Crystal	Space group	System	experimental value	Theory	Valence band maximum below the vacuum level [eV]
wurtzite MgO(11-20) slab	P63mc, No. 186	film thickness 5.0 Å	MgO (Fm-3m): ionisation energy = 6.7 eV (MIES)	PBEsol	5.43
rhombohedral Sb2S3	R-3m, No. 166	two-dimensional (2D) nanosheet, 1L	-	r2SCAN+D3(BJ)	5.95
rock salt AgCl(001) slab	-	film thickness 11.2 Å	AgCl (Fm-3m): ionisation energy = 6 eV (photoemission threshold)	PBEsol	5.64
vanadium fluoride (VF4)	-	two-dimensional (2D) nanosheet	-	LDA	7.33